[PBEsol] indium aluminum nitride (InAlN2) [P3m1]: mean electron effective mass = 0.14 electron masses
[WC] scandium gallium nitride (ScGaN2) [R-3m]: mean electron effective mass = 0.49 electron masses
[PBE] rock-salt SrS [Fm-3m], under biaxial strain of -1.5% in the (001) plane (remark: doubtful): mean electron effective mass = 0.40 electron masses
[vdW-DF-C09] zinc-blende ZnTe, +2% uniaxial deformation along [111]: mean electron effective mass = 0.08 electron masses [observed: unstrained ZnTe (F-43m): electron mass = 0.124 m_e]
[PBEsol] GeSiO4 [Cmmm]: mean electron effective mass = 0.35 electron masses
[PBE+rVV10L] zinc-blende GaP [F-43m], +1.5% (001) biaxial strain, out-of-plane dimension fixed (remark: doubtful: the k-points may have missed a band edge, or a crossing of bands): mean electron effective mass = 0.09 electron masses [observed: unstrained GaP (F-43m): electron mass = 0.35 m_e (298 K)]
[PBEsol] BAlP2 [P-4m2]: mean electron effective mass = 0.34 electron masses
[PBE] InAlP2 [P-4m2], +1.6% biaxial strain in the (100) plane (remark: doubtful): mean electron effective mass = 0.16 electron masses
[r2SCAN] antifluorite Rb2Te [Fm-3m]: mean electron effective mass = 0.32 electron masses
[PBE+D3(BJ)] GeSiC2 [P-6m2], -3% uniaxial deformation along [1-100]: mean electron effective mass = 0.45 electron masses
[WC] indium gallium aluminum phosphide (InGaAlP3) [Imm2] (remark: doubtful): mean electron effective mass = 0.36 electron masses
[PBEsol] wurtzite MgSe [P63mc], -2% biaxial strain in the (0001) plane: mean electron effective mass = 0.19 electron masses
[PBE] Y2ScInN4 [R-3m]: mean electron effective mass = 0.40 electron masses
[LDA] wurtzite CdSe [P63mc], at 2 GPa: mean electron effective mass = 0.05 electron masses [observed: CdSe (P63mc) at ambient pressure: electron mass = 0.13 m_e (mean value)]
[PW91] magnesium zinc oxide (MgZnO2) [P4/mmm], +2.4% (001) biaxial strain, out-of-plane dimension fixed: mean electron effective mass = 0.21 electron masses
[mBJ] BN [F-43m], +3% (110) biaxial strain, out-of-plane dimension fixed: mean electron effective mass = 0.41 electron masses